{"compound": "H_i at the Al₃Sc(111)/w-AlN(000-1) (N-terminated) commensurate interface", "system": "one solute atom per 1.16 nm², matched at 4:13 surface cells, rotated by 13.9°, AlN strained by 3.2% and 3.2%", "method": "PBEsol", "remark": "the same calculation in r2SCAN missed its lab check; an idealized interface, with no sites tried inside the AlN; on the faces it's nearly two separate defects; the conductor would break within itself first; the fracture surfaces are metastable; includes a transfer of charge that parted faces wouldn't have", "ΔW_sep per solute atom (Rice-Wang), solute on the AlN fracture surface, negative for embrittlement [eV]": -2.19}
{"compound": "P-for-Si substitution at the Ti(0001)/Si-terminated CoSi₂(111) CSL interface", "system": "one solute atom per 0.86 nm², matched at 7:12 surface cells, rotated by 10.9°, Ti strained by -2.2% and -2.2%", "method": "PBEsol", "remark": "the same calculation in r2SCAN missed its lab check; an idealized interface, with no sites tried inside the Ti; the partner has distorted; the fracture surfaces are metastable; the interface was relaxed in a higher electronic state; the conductor would break within itself first", "Rice-Wang change in work of separation per solute atom, solute on the Ti fracture surface (negative if embrittling) [eV]": 0.00}
{"compound": "Cl substituting for Si at the coincidence interface of B20 CoSi(001) with Ru(0001)", "system": "one solute atom per 0.96 nm², matched at 5:15 surface cells, rotated by 11.6°, Ru strained by 2.5% and -1.4%", "method": "PBEsol", "remark": "the same calculation in r2SCAN missed its lab check; an idealized interface, with no sites tried inside the Ru; the interface was relaxed in a higher electronic state; the conductor would break within itself first", "Rice-Wang change in work of separation per solute atom, solute on the Ru fracture surface (negative if embrittling) [eV]": -2.87}
{"compound": "Ru at the coincidence interface of Mo(110) with N-terminated TiN(111)", "system": "one solute atom per 0.98 nm², matched at 14:13 surface cells, rotated by 0.8°, TiN strained by 0.2% and -2.7%", "method": "r2SCAN", "remark": "this method missed its lab check; an idealized interface, with no sites tried inside the TiN; the fracture surfaces are metastable", "ΔW_sep per solute atom (Rice-Wang), solute on the TiN fracture surface, negative for embrittlement [eV]": 0.55, "ΔW_sep/A, solute on the TiN fracture surface [J m-2]": 0.09}
{"compound": "Mo at the Cu(111)/TaN(0001) coincidence interface with Ta-terminated WC-type TaN", "system": "one solute atom per 0.66 nm², matched at 4:3 surface cells, rotated by 30°, TaN strained by -0.6% and -0.6%", "method": "PBEsol", "remark": "the same calculation in r2SCAN missed its lab check; an idealized interface, with no sites tried inside the TaN; the conductor would break within itself first", "Rice-Wang change in work of separation per solute atom, solute on the Cu fracture surface (negative if embrittling) [eV]": 1.05}
{"compound": "B on the Si site at the tetragonal MoSi₂(110)/TiN(001) coincidence interface", "system": "one solute atom per 1.06 nm², matched at 6:12 surface cells, rotated by 1.7°, TiN strained by 2.7% and -3.8%", "method": "PBEsol", "remark": "the same calculation in r2SCAN missed its lab check; an idealized interface, with no sites tried inside the TiN", "ΔW_sep per solute atom (Rice-Wang), solute on the MoSi₂ fracture surface, negative for embrittlement [eV]": 0.75}
{"compound": "Rh at the Cu(111)/β-Si₃N₄(0001) coincidence interface", "system": "one solute atom per 0.50 nm², matched at 9:1 surface cells, rotated by 0°, Si3N4 strained by -0.3% and -0.3%", "method": "RPBE", "remark": "the same calculation in r2SCAN missed its lab check; an idealized interface, with no sites tried inside the Si3N4; the conductor would break within itself first; the fracture surfaces are metastable; includes a transfer of charge that parted faces wouldn't have", "ΔW_sep per solute atom (Rice-Wang), solute on the Si₃N₄ fracture surface, negative for embrittlement [eV]": 1.35}
{"compound": "Ta solute at the Ru(0001)∥BLG coincidence-lattice interface", "system": "one solute atom per 0.82 nm², matched at 13:16 surface cells, rotated by 13.9°, graphene strained by -1% and -1%", "method": "r2SCAN+rVV10", "remark": "the same calculation in r2SCAN missed its lab check; an idealized interface, with no sites tried inside the graphene", "Rice–Wang ΔW_sep per solute atom (solute on the graphene fracture surface, < 0 if embrittling) [eV]": 7.83, "work-of-separation change per unit area (solute on the graphene free surface after fracture) [J m-2]": 1.53}
{"compound": "Cu substituting for Co at the Σ9 (221)[1-10] symmetric tilt grain boundary in fluorite CoSi2", "system": "one solute atom per 1.27 nm²", "method": "PBEsol", "remark": "not checked against measurements", "Rice-Wang change in work of separation per solute atom, solute at its most stable site on either fracture surface (negative if embrittling) [eV]": -0.66}
{"compound": "Zr at the Rh(111)/TaN(0001) coincidence interface with Ta-terminated WC-type TaN", "system": "one solute atom per 1.00 nm², matched at 16:13 surface cells, rotated by 13.9°, TaN strained by 1.5% and 1.5%", "method": "r2SCAN", "remark": "this method missed its lab check; an idealized interface, with no sites tried inside the TaN; the host has moments that may be an artifact; the conductor would break within itself first", "ΔW_sep per solute atom (Rice-Wang), solute on the TaN fracture surface, negative for embrittlement [eV]": 1.91, "ΔW_sep/A, solute on the TaN fracture surface [J m-2]": 0.31}
{"compound": "Ti substituting for Hf at the (011) twin boundary in monoclinic HfO2", "system": "charge 0, one solute atom per 1.13 nm²", "method": "r2SCAN", "remark": "not checked against measurements; the cut leaves faces that lie above the crystal's plain ones", "Rice-Wang change in work of separation per solute atom, solute at its most stable site on either fracture surface (negative if embrittling) [eV]": -0.44, "change in the Griffith work of interfacial separation due to the solute (most stable site on either fracture surface) [J m-2]": -0.06, "E(solute at its most stable site on either fracture surface) − E(solute substituted in bulk HfO₂) [eV]": -0.86}
{"compound": "interstitial nitrogen at the coincidence boundary between RuAl(110) and the O-terminated (0001) surface of α-quartz SiO₂", "system": "one solute atom per 1.26 nm², matched at 10:6 surface cells, rotated by 0°, SiO2 strained by 1.1% and -1%", "method": "r2SCAN", "remark": "this method missed its lab check; an idealized interface, with no sites tried inside the SiO2; the partner has distorted; may not be fully relaxed; the host has moments that may be an artifact; the interface was relaxed in a higher electronic state; the conductor would break within itself first; the fracture surfaces are metastable; the bare oxygen-rich face may have a lower form", "ΔW_sep per solute atom (Rice-Wang), solute on the RuAl fracture surface, negative for embrittlement [eV]": 0.03, "ΔW_sep/A, solute on the RuAl fracture surface [J m-2]": 0.00}
{"compound": "WC-type TaN with C substituted on N sites at the (11-21) twin boundary", "system": "one solute atom per 0.66 nm²", "method": "r2SCAN", "remark": "not checked against measurements; the host has moments that may be an artifact", "Rice-Wang change in work of separation per solute atom, solute at its most stable site on either fracture surface (negative if embrittling) [eV]": -0.36, "change in the Griffith work of interfacial separation due to the solute (most stable site on either fracture surface) [J m-2]": -0.09, "E(solute at its most stable site on either fracture surface) − E(solute substituted in bulk TaN) [eV]": -0.44}
{"compound": "O at the Σ5 (310)[001] symmetric tilt grain boundary in fcc Ir", "system": "one solute atom per 0.94 nm²", "method": "PBEsol", "remark": "only its sign in r2SCAN was checked against measurements", "Δ(2γ_int) per solute atom in the Rice-Wang model, solute in the as-cleaved position (negative = embrittling) [eV]": -2.76}
{"compound": "Mg substituting for Si at the (131) twin boundary in C54 TiSi2", "system": "one solute atom per 0.73 nm², with a the shortest axis and c the longest", "method": "RPBE", "remark": "not checked against measurements", "Rice-Wang change in work of separation per solute atom, solute at its most stable site on either fracture surface (negative if embrittling) [eV]": -0.91}
{"compound": "P solute at the Cu(111)∥BLG coincidence-lattice interface", "system": "one solute atom per 0.66 nm², matched at 12:13 surface cells, rotated by 16.1°, graphene strained by -1.5% and -1.5%", "method": "rev-vdW-DF2", "remark": "the same calculation in r2SCAN missed its lab check; an idealized interface, with no sites tried inside the graphene", "Rice-Wang change in work of separation per solute atom, solute on the Cu fracture surface (negative if embrittling) [eV]": 0.00}
{"compound": "P at the coincidence-lattice interface of Ru(0001) on Ti(0001)", "system": "one solute atom per 1.01 nm², matched at 16:13 surface cells, rotated by 13.9°, Ti strained by 2.2% and 2.2%", "method": "r2SCAN", "remark": "this method missed its lab check; an idealized interface, with no sites tried inside the Ti; a lower structure may exist; the conductor would break within itself first", "Rice-Wang change in work of separation per solute atom, solute on the Ti fracture surface (negative if embrittling) [eV]": -0.91, "solute-induced change in work of separation, with the solute on the Ti side after fracture [J m-2]": -0.14}
{"compound": "Mn on the Si site at the (114)[1-10] symmetric tilt grain boundary in C11b MoSi₂", "system": "one solute atom per 0.81 nm²", "method": "RPBE", "remark": "not checked against measurements; the fracture surfaces are metastable", "Rice-Wang change in work of separation per solute atom, solute at its most stable site on either fracture surface (negative if embrittling) [eV]": 1.01}
{"compound": "MnP-type NiSi with Al substituted on Si sites at the (111) twin boundary", "system": "one solute atom per 1.14 nm²", "method": "r2SCAN", "remark": "not checked against measurements; the cut leaves faces that lie above the crystal's plain ones", "Rice-Wang change in work of separation per solute atom, solute at its most stable site on either fracture surface (negative if embrittling) [eV]": -0.30, "change in the Griffith work of interfacial separation due to the solute (most stable site on either fracture surface) [J m-2]": -0.04, "E(solute at its most stable site on either fracture surface) − E(solute substituted in bulk NiSi) [eV]": -0.22}
{"compound": "tin impurity at the CSL Σ9 (114)[1-10] symmetric tilt boundary in fcc rhodium", "system": "one solute atom per 1.23 nm²", "method": "RPBE", "remark": "only its sign in r2SCAN was checked against measurements; the fracture surfaces are metastable", "Rice-Wang change in work of separation per solute atom, solute at its most stable site on either fracture surface (negative if embrittling) [eV]": -1.05}
{"compound": "Sb at the coincidence interface of Cu(111) with Ta-terminated trigonal Ta2N(0001)", "system": "one solute atom per 0.72 nm², matched at 13:9 surface cells, rotated by 13.9°, Ta2N strained by -1.2% and -1.2%", "method": "r2SCAN", "remark": "this method missed its lab check; an idealized interface, with no sites tried inside the Ta2N; the conductor would break within itself first", "ΔW_sep per solute atom (Rice-Wang), solute on the Ta₂N fracture surface, negative for embrittlement [eV]": -2.57, "ΔW_sep/A, solute on the Ta₂N fracture surface [J m-2]": -0.57}
{"compound": "Mn substituting for Ni at the Σ5 (210)[001] symmetric tilt grain boundary in CsCl-type NiAl", "system": "one solute atom per 0.73 nm²", "method": "PBEsol", "remark": "not checked against measurements", "Rice-Wang change in work of separation per solute atom, solute at its most stable site on either fracture surface (negative if embrittling) [eV]": -0.49}
{"compound": "Cu substituting for Ni at the NiAl(110)/Ta-terminated WC-type TaN(0001) coincidence interface", "system": "one solute atom per 1.51 nm², matched at 13:20 surface cells, rotated by 16.1°, TaN strained by 1.5% and -0.6%", "method": "PBEsol", "remark": "the same calculation in r2SCAN missed its lab check; an idealized interface, with no sites tried inside the TaN; the conductor would break within itself first", "ΔW_sep per solute atom (Rice-Wang), solute on the NiAl fracture surface, negative for embrittlement [eV]": -0.17}
{"compound": "Ir-site Si at the [1-10] symmetric tilt Σ3 (111) grain boundary in CsCl-type IrAl", "system": "one solute atom per 0.62 nm²", "method": "RPBE", "remark": "not checked against measurements; the fracture surfaces are metastable", "Δ(2γ_int) per solute atom in the Rice-Wang model, solute in the as-cleaved position (negative = embrittling) [eV]": -1.19}